DFT results

formula, symmetry, theory, result
theta-Al2O3, "C2/m, monoclinic", "a calculation of effective masses (r²SCAN on HSE06's structure, without spin-orbit coupling)", "hole mass in the lightest direction 2.51 mₑ; hole mass in the heaviest direction 6.22 mₑ; holes' distance to the next band at their edge 0.76 eV; electrons' least distance to the next band, among the states near their edge 2.55 eV; holes' least distance to the next band, among the states near their edge 0.62 eV"
PbAs2O6, "P-31m, trigonal", "a calculation of effective masses (r²SCAN on HSE06's structure, without spin-orbit coupling)", "hole mass in the lightest direction 0.39 mₑ; hole mass in the heaviest direction 0.98 mₑ; holes' distance to the next band at their edge 1.48 eV; electrons' least distance to the next band, among the states near their edge 2.09 eV; holes' least distance to the next band, among the states near their edge 1.27 eV"
AlSbO4, "Pnc2, orthorhombic", "a calculation of effective masses (r²SCAN on HSE06's structure, without spin-orbit coupling)", "hole mass in the lightest direction 1.51 mₑ; hole mass in the heaviest direction 7.37 mₑ; holes' distance to the next band at their edge 0.39 eV; electrons' least distance to the next band, among the states near their edge 3.23 eV; holes' least distance to the next band, among the states near their edge 0.10 eV"
SiSeS, "I212121, orthorhombic", "a calculation of effective masses (r²SCAN on HSE06's structure, without spin-orbit coupling)", "hole mass in the lightest direction 0.88 mₑ; hole mass in the heaviest direction 3.38 mₑ; density-of-states mass of the holes 2.35 mₑ; holes' distance to the next band at their edge 0.88 eV; holes' least distance to the next band, among the states near their edge 0.57 eV"
LiGe2Cl3, "P-3m1, trigonal", r²SCAN+D4, hole mass in the lightest direction 0.39 mₑ; holes' distance to the next band at their edge 0.00 eV; mean electron mass within the layers 0.05 mₑ
BiCuS2, "R-3m, rhombohedral", "a calculation of effective masses (r²SCAN on HSE06's structure, without spin-orbit coupling)", hole mass in the lightest direction 0.334 mₑ; hole mass in the heaviest direction 0.35 mₑ; holes' distance to the next band at their edge 0.56 eV
zircon-type YAsO4, -, "a calculation of effective masses (r²SCAN on HSE06's structure, without spin-orbit coupling)", "hole mass in the lightest direction 2.62 mₑ; hole mass in the heaviest direction 6.51 mₑ; holes' distance to the next band at their edge 0.36 eV; electrons' least distance to the next band, among the states near their edge 1.86 eV; holes' least distance to the next band, among the states near their edge 0.02 eV"
cubic perovskite SrSnO3, -, "a calculation of effective masses (r²SCAN on HSE06's structure, without spin-orbit coupling)", "hole mass in the lightest direction 1.87 mₑ; hole mass in the heaviest direction 1.87 mₑ; holes' distance to the next band at their edge 0.00 eV; electrons' least distance to the next band, among the states near their edge 3.54 eV; holes' least distance to the next band, among the states near their edge 0.00 eV"
cubic Ba2YTaO6, -, "a calculation of effective masses (r²SCAN on HSE06's structure, without spin-orbit coupling)", "hole mass in the lightest direction 2.21 mₑ; hole mass in the heaviest direction 2.21 mₑ; holes' distance to the next band at their edge 0.00 eV; electrons' least distance to the next band, among the states near their edge 0.00 eV; holes' least distance to the next band, among the states near their edge 0.00 eV"
Zn6SiO8, "I-42m, tetragonal", "a calculation of effective masses (r²SCAN on HSE06's structure, without spin-orbit coupling)", "hole mass in the lightest direction 2.32 mₑ; hole mass in the heaviest direction 11.07 mₑ; holes' distance to the next band at their edge 0.00 eV; electrons' least distance to the next band, among the states near their edge 2.75 eV; holes' least distance to the next band, among the states near their edge 0.00 eV"
BaSr4CaO6, "P3m1, trigonal", "a calculation of effective masses (r²SCAN on HSE06's structure, without spin-orbit coupling)", "hole mass in the lightest direction 2.25 mₑ; hole mass in the heaviest direction 3.13 mₑ; holes' distance to the next band at their edge 0.04 eV; electrons' least distance to the next band, among the states near their edge 0.77 eV; holes' least distance to the next band, among the states near their edge 0.00 eV"
Cu9Ga13S24, P-4, "a calculation of effective masses (r²SCAN on HSE06+D3's structure, without spin-orbit coupling)", "hole mass in the lightest direction 1.89 mₑ; hole mass in the heaviest direction 11.51 mₑ; holes' distance to the next band at their edge 0.08 eV; electrons' least distance to the next band, among the states near their edge 0.35 eV; holes' least distance to the next band, among the states near their edge 0.02 eV; distance from the electrons' edge to the other spin's 0.00 eV"
CdP2, "Pna21, orthorhombic", "a calculation of effective masses (r²SCAN on HSE06's structure, without spin-orbit coupling)", "hole mass in the lightest direction 0.50 mₑ; hole mass in the heaviest direction 1.28 mₑ; holes' distance to the next band at their edge 0.40 eV; electrons' least distance to the next band, among the states near their edge 0.00 eV; holes' least distance to the next band, among the states near their edge 0.07 eV; mean mass of the heavier carrier in r2SCAN 0.66 mₑ"
Mg6SbAsN2, P4/mmm, "a calculation of effective masses (r²SCAN on HSE06's structure, without spin-orbit coupling)", "hole mass in the lightest direction 0.29 mₑ; hole mass in the heaviest direction 3.47 mₑ; holes' distance to the next band at their edge 0.00 eV; electrons' least distance to the next band, among the states near their edge 0.00 eV; holes' least distance to the next band, among the states near their edge 0.00 eV; distance from the electrons' edge to the other spin's 0.00 eV"
WS4, "C2, monoclinic", r²SCAN+D4, hole mass in the lightest direction 1.13 mₑ; hole mass in the heaviest direction 15.36 mₑ; holes' distance to the next band at their edge 0.30 eV; mean electron mass within the layers 0.30 mₑ
AlRhO3, "P63/mmc, hexagonal", r²SCAN, "hole mass in the lightest direction 6.06 mₑ; hole mass in the heaviest direction 6.17 mₑ; density-of-states mass of the holes 13.86 mₑ; holes' distance to the next band at their edge 0.11 eV; holes' least distance to the next band, among the states near their edge 0.00 eV; distance from the holes' edge to the other spin's 0.00 eV"
davemaoite (CaSiO3), "Pm-3m, cubic", "a calculation of effective masses (r²SCAN on HSE06's structure, without spin-orbit coupling)", "hole mass in the lightest direction 1.52 mₑ; hole mass in the heaviest direction 1.52 mₑ; holes' distance to the next band at their edge 0.00 eV; electrons' least distance to the next band, among the states near their edge 0.72 eV; holes' least distance to the next band, among the states near their edge 0.00 eV"
GaAlN2, "Pmn21, orthorhombic", "a calculation of effective masses (r²SCAN on HSE06's structure, without spin-orbit coupling)", "hole mass in the lightest direction 0.37 mₑ; hole mass in the heaviest direction 12.1 mₑ; holes' distance to the next band at their edge 0.58 eV; electrons' least distance to the next band, among the states near their edge 0.41 eV; holes' least distance to the next band, among the states near their edge 0.06 eV"
BiSI, "Pmmn, orthorhombic", "a calculation of effective masses (r²SCAN on HSE06+D3's structure, without spin-orbit coupling)", "hole mass in the lightest direction 0.23 mₑ; hole mass in the heaviest direction 1.59 mₑ; holes' distance to the next band at their edge 0.66 eV; electrons' least distance to the next band, among the states near their edge 0.00 eV; holes' least distance to the next band, among the states near their edge 0.00 eV"
alpha-TiNBr, -, r²SCAN+D4, hole mass in the lightest direction 0.21 mₑ; holes' distance to the next band at their edge 0.22 eV; mean electron mass within the layers 0.28 mₑ
cubic double perovskite Ba2YNbO6, -, "a calculation of effective masses (r²SCAN on HSE06's structure, without spin-orbit coupling)", "hole mass in the lightest direction 2.19 mₑ; hole mass in the heaviest direction 2.19 mₑ; holes' distance to the next band at their edge 0.00 eV; electrons' least distance to the next band, among the states near their edge 0.00 eV; holes' least distance to the next band, among the states near their edge 0.00 eV"
B3 BeS, -, "a calculation of effective masses (r²SCAN on HSE06's structure, without spin-orbit coupling)", "hole mass in the lightest direction 0.67 mₑ; hole mass in the heaviest direction 0.67 mₑ; holes' distance to the next band at their edge 0.00 eV; least vertical distance from the electrons' band to the next, near its edge, in r2SCAN 1.76 eV; holes' least distance to the next band, among the states near their edge 0.00 eV"
BiBO3, "R-3c, rhombohedral", "a calculation of effective masses (r²SCAN on HSE06's structure, without spin-orbit coupling)", "hole mass in the lightest direction 0.52 mₑ; hole mass in the heaviest direction 1.05 mₑ; holes' distance to the next band at their edge 2.03 eV; electrons' least distance to the next band, among the states near their edge 0.64 eV; holes' least distance to the next band, among the states near their edge 1.93 eV"
hexagonal delafossite YCuO2, -, "a calculation of effective masses (r²SCAN on HSE06's structure, without spin-orbit coupling)", "hole mass in the lightest direction 2.62 mₑ; hole mass in the heaviest direction 11.95 mₑ; holes' distance to the next band at their edge 0.00 eV; electrons' least distance to the next band, among the states near their edge 0.47 eV; holes' least distance to the next band, among the states near their edge 0.00 eV; distance from the electrons' edge to the other spin's 0.00 eV"
Ba2PbWO6, C2/m, "a calculation of effective masses (r²SCAN on HSE06's structure, without spin-orbit coupling)", "hole mass in the lightest direction 0.44 mₑ; hole mass in the heaviest direction 0.59 mₑ; holes' distance to the next band at their edge 1.36 eV; electrons' least distance to the next band, among the states near their edge 0.14 eV; holes' least distance to the next band, among the states near their edge 1.14 eV"
LaIn3O6, "R-3, rhombohedral", r²SCAN, "hole mass in the lightest direction 3.68 mₑ; hole mass in the heaviest direction 13.54 mₑ; density-of-states mass of the holes 21.43 mₑ; holes' distance to the next band at their edge 0.18 eV; holes' least distance to the next band, among the states near their edge 0.00 eV; distance from the holes' edge to the other spin's 0.00 eV"
chalcopyrite AgGaS2, "I-42d, tetragonal", "a calculation of effective masses (r²SCAN on HSE06's structure, without spin-orbit coupling)", "hole mass in the lightest direction 0.75 mₑ; hole mass in the heaviest direction 1.33 mₑ; holes' distance to the next band at their edge 0.27 eV; least vertical distance from the electrons' band to the next, near its edge, in r2SCAN 1.57 eV; holes' least distance to the next band, among the states near their edge 0.20 eV"
SnGeI4, "P2/m, monoclinic", "a calculation of effective masses (r²SCAN on HSE06+D3's structure, without spin-orbit coupling)", "hole mass in the lightest direction 0.64 mₑ; hole mass in the heaviest direction 1.84 mₑ; holes' distance to the next band at their edge 0.96 eV; electrons' least distance to the next band, among the states near their edge 0.43 eV; holes' least distance to the next band, among the states near their edge 0.44 eV; distance from the electrons' edge to the other spin's 0.00 eV"
ilmenite-type MgSnO3, -, "a calculation of effective masses (r²SCAN on HSE06's structure, without spin-orbit coupling)", "hole mass in the lightest direction 2.36 mₑ; hole mass in the heaviest direction 3.39 mₑ; holes' distance to the next band at their edge 0.17 eV; electrons' least distance to the next band, among the states near their edge 3.25 eV; holes' least distance to the next band, among the states near their edge 0.00 eV"
AgSbS2, C2, r²SCAN, "hole mass in the lightest direction 0.48 mₑ; hole mass in the heaviest direction 0.89 mₑ; density-of-states mass of the holes 1.36 mₑ; holes' distance to the next band at their edge 0.18 eV; holes' least distance to the next band, among the states near their edge 0.08 eV; distance from the holes' edge to the other spin's 0.00 eV"
Ca3PbO4, "Pm-3m, cubic", "a calculation of effective masses (r²SCAN on HSE06's structure, without spin-orbit coupling)", "hole mass in the lightest direction 0.15 mₑ; hole mass in the heaviest direction 0.15 mₑ; holes' distance to the next band at their edge 3.00 eV; electrons' least distance to the next band, among the states near their edge 0.00 eV; holes' least distance to the next band, among the states near their edge 3.00 eV; mean mass of the heavier carrier in r2SCAN 0.78 mₑ"